DFT results

With DD-RSH-CAM, we obtain for an interstitial hydrogen atom ($\mathrm{H_{i}}$) in tetragonal BaSi$_{2}$P$_{2}$ in P4$_{2}$mc a charge-state transition level (-/+) referenced to the VBM of 0.92 eV and a charge-state transition level (-/+) under the CBM of 0.40 eV.
Calculations on Na on Ca's site in CaSe2O5 in Pbca (in the growth that favours it most) with r2SCAN with HSE06 band edges yield a formation energy with the Fermi level at midgap of -0.19 eV.
With r2SCAN, we obtain for the hexagonal Co$_{4}$LaB(11-22) surface in P6/mmm (top layer Co, then 2 Co) a vacuum work function of 3.4 eV.
With r2SCAN, we obtain for the triclinic Ge$_{7}$Si$_{25}$(0 0 1) surface in P1 (top layer Ge$_{2}$Si$_{2}$, then GeSi$_{3}$, Ge$_{2}$Si$_{2}$ and 4 Si, from the bulk band edges) a valence band maximum below the vacuum level of 4.9 eV.